Calculated properties

## CrHfN2 [P-3m1, #164]
r2SCAN meta-GGA results
magnetization M: 0.6 Bohr magnetons per atom